4H-SiC [P63mc], Si on C's site next to interstitial H, 4H polytype, charge 0, spin 1/2, on the hexagonal site of C, about Cs symmetry, nucleus: C with 4 Si at 1.87 to 1.89 Å, 3.61 Å from the atom with the most spin / PBEsol on HSE06 geometries (remark: this charge is never the stable one) / A_iso(¹³C): 39.6 MHz / dipolar ¹³C hyperfine coupling constant T (A∥ = a_iso + 2T): 3.55 MHz / ∫(ρ↑ − ρ↓) dV over the atom's Voronoi cell: 0.040 electrons